Q: What does HSE06 ΔSCF on r2SCAN+rVV10 geometries give for a surface O atom (bonded to Si, and to Al of the adsorbate; 0.4 Å below the adsorbate-free surface's top heavy atom) beside the adsorbed product of the step O-AlH2(NMe3)* + O3 → O-AlH(NMe3)(OOOH)* (earlier: AlH3(NMe3) binds at O-H and loses H as H2) on OH-terminated α-cristobalite SiO2(101) bearing 4.9 single Si–OH groups per square nanometer (surface coverage 0.61 nm⁻²) (remark: its lab check passed, but had no case like this; the product may have lower forms)?
A: The BE(O 1s) relative to E_vac of the surface prior to adsorption (single-line experimental calibration) is 537.07 eV and the O 1s CLS relative to the substrate component is -0.88 eV.

Task: estimate the PBEsol ΔSCF on r2SCAN+rVV10 geometries result for a surface O atom (bonded to Hf, and to Al of the adsorbate; 0.1 Å above the adsorbate-free surface's top heavy atom) beside the adsorbed product of the step O-H* + O-AlMe(OiPr)* → (O)2Al(OiPr)* + CH4 (earlier: AlMe2(OiPr) monomer binds at O-H and loses Me as CH4) on hydroxylated monoclinic HfO2(-111), with 2.3 terminal OH and 2.3 bridging OH per nm² (coverage 0.76 per nm²) (remark: its lab check passed, but had no case like this; the product may have lower forms).
Answer: BE(O 1s) relative to E_vac of the surface prior to adsorption (single-line experimental calibration) 534.70 eV and O 1s CLS relative to the substrate component -0.65 eV